First-principles data

Compound  Space group  Functional  Result
BiCa4NSe  Cmcm  r2SCAN+rVV10  mean Bader basin volume (Ca) 14.4 Å³; mean Bader basin volume (Bi) 54.2 Å³; mean Bader basin volume (N) 18.8 Å³; mean Bader basin volume (Se) 43.6 Å³
La2NiAs  Cmcm  r2SCAN+rVV10  mean Bader basin volume (La) 25.1 Å³; mean Bader basin volume (Ni) 24.4 Å³; mean Bader basin volume (As) 34.4 Å³